Calculated properties

Within DFT-HSE06, the (100) surface of La2Ti2O7 [P21] (ending in TiO2 over TiO, from the bulk band edges) is found to have an ionization potential (IP) of 6.87 eV.
Within DFT-r2SCAN, the (0001) surface of TlBe2(BO3)F2 [R32] (ending in half a plane of Tl over F) is found to have an average surface stress (f_xx + f_yy)/2 (positive in tension) of 0.3 N/m.
F on the Te site in sphalerite TeZn was studied in r2SCAN+rVV10 with HSE06 band edges, where its 0–0 transition energy for electron capture starting from charge state 0 equals 1.56 eV, its structural relaxation energy after a defect of charge 0 captures an electron equals 1.27 eV, its average phonon energy for electron capture in charge state 0 equals 9 meV, its lower bound to the Huang-Rhys S factor for electron capture at a centre in charge state 0 equals 149.1 and its classical NMP barrier (e⁻ capture, initial charge state 0) equals 0.02 eV.
Br on the S site in Pt2RbS3 [R-3m] was studied in r2SCAN with HSE06 band edges, where its number of singly occupied orbitals in the +1 charge state equals 0.00, its number of singly occupied orbitals in the 0 charge state equals 1 and its number of singly occupied orbitals in the -1 charge state equals 0.00.
F on O's site in Sr3Sc2O6 [I4/mmm] (site 8g at 0 0.5 0.08, in the growth that favours it most) was studied in r2SCAN with HSE06 band edges (remark: further charges may be stable), where its ΔH_f (E_F = E_VBM + E_g/2) equals -1.12 eV.
Within DFT-HSE06, the (10-10) face of Cs2O6S2 [P63mc] (top layer a half-occupied layer of Cs, then O, from the bulk band edges) is found to have an ionization potential (IP) of 6.59 eV.
Within r2SCAN+rVV10, the (001) face of Cd2Hg2MgTe5 [I-4m2] (top layer a half-occupied layer of Hg, then Te and Hg, from the bulk band edges) is found to have an electron affinity of 4.47 eV.
Within r2SCAN with HSE06 band edges, Mg on the In site in In4O9Sc2 [P-3c1] (4d site at (1/3, 2/3, 0.31)) is found to have a number of singly occupied orbitals in the +2 charge state of 1, a number of singly occupied orbitals in the +1 charge state of 0.00, a number of singly occupied orbitals in the 0 charge state of 1 and a number of singly occupied orbitals in the -1 charge state of 0.00.